First-principles data

ferroelectric LiNbO3 [R3c], interstitial H, with the pure elements as reservoirs; r2SCAN with HSE06 band edges (remark: a lower state may be missing; not checked against measurements); formation energy with Fermi level in mid gap -0.82 eV; most stable charge with Fermi level in mid gap 1 e
ordered In$_{0.125}$Al$_{0.875}$N [Cm], Ta-on-In substitution, chemically ordered alloy, elemental reservoirs (Δμ$_{i}$ = 0 for all species); rev-vdW-DF2 with HSE06 band edges (remark: not checked against measurements); formation energy with Fermi level in mid gap -1.95 eV; most stable charge with Fermi level in mid gap 2 e
zinc-blende InSb [F-43m], Ge on In's site, with the pure elements as reservoirs; HSE06 (remark: an unsure finite-size correction; not checked against measurements); formation energy with Fermi level in mid gap 0.80 eV; most stable charge with Fermi level in mid gap 1 e; formation energy with Fermi level at valence band top (charge +1) 0.62 eV
cuprite (Cu$_{2}$O), Al-on-Cu substitution, Δμ$_{i}$ = 0 for all elements, relative to the elemental phases; rev-vdW-DF2 with HSE06 band edges (remark: not checked against measurements); formation energy with Fermi level in mid gap -0.98 eV; most stable charge with Fermi level in mid gap 1 e
AlN, Mg-on-Al substitution, Δμ$_{i}$ = 0 for all elements, relative to the elemental phases; rev-vdW-DF2 with HSE06 band edges (remark: not checked against measurements); formation energy with Fermi level in mid gap 1.75 eV; most stable charge with Fermi level in mid gap -1 e
HfO2 [Pca21], Mn on Hf's site, with the pure elements as reservoirs; r2SCAN with HSE06 band edges (remark: not checked against measurements); formation energy with Fermi level in mid gap 5.82 eV; most stable charge with Fermi level in mid gap -2 e
2H-MoS$_{2}$ [P6$_{3}$/mmc], Pb-on-Mo substitution, Δμ$_{i}$ = 0 for all elements, relative to the elemental phases; HSE06 (remark: a hybrid suits this metal reservoir poorly; not checked against measurements); formation energy with Fermi level in mid gap 6.71 eV; most stable charge with Fermi level in mid gap -1 e; formation energy with Fermi level at valence band top (charge 0) 7.06 eV; formation energy with Fermi level at valence band top (charge -1) 7.44 eV; formation energy with Fermi level at valence band top (charge -2) 8.41 eV
tetragonal TiBaO$_{3}$, K-on-Ba substitution, Δμ$_{i}$ = 0 for all elements, relative to the elemental phases; HSE06 (remark: the perfect host is probably unstable at 0 K; not checked against measurements); formation energy with Fermi level in mid gap 3.48 eV; most stable charge with Fermi level in mid gap -1 e; formation energy with Fermi level at valence band top (charge -1) 5.16 eV
α-TeO$_{2}$ [P4$_{1}$2$_{1}$2], Cl-on-O substitution, Δμ$_{i}$ = 0 for all elements, relative to the elemental phases; r2SCAN with HSE06 band edges (remark: not checked against measurements); formation energy with Fermi level in mid gap 1.75 eV; most stable charge with Fermi level in mid gap 1 e
CuAu-ordered Ga$_{0.5}$Al$_{0.5}$As [P$\bar{4}$m2], O-on-As substitution, chemically ordered alloy, elemental reservoirs (Δμ$_{i}$ = 0 for all species); r2SCAN with HSE06 band edges (remark: not checked against measurements); formation energy with Fermi level in mid gap -1.49 eV; most stable charge with Fermi level in mid gap 1 e
GaInZnO$_{4}$ [R3m], Br-on-O substitution, substitutional 3a site bonded to 1 Ga and 3 Zn, mean bond length at the site 1.98 Å, atoms exchanged with the pure elemental phases; HSE06 (remark: not checked against measurements); formation energy with Fermi level in mid gap 1.84 eV; most stable charge with Fermi level in mid gap 1 e; formation energy with Fermi level at valence band top (charge +1) 0.33 eV
cubic SrTiO3 [Pm-3m], Na on Sr's site, with the pure elements as reservoirs; r2SCAN with HSE06 band edges (remark: not checked against measurements); formation energy with Fermi level in mid gap 3.87 eV; most stable charge with Fermi level in mid gap -1 e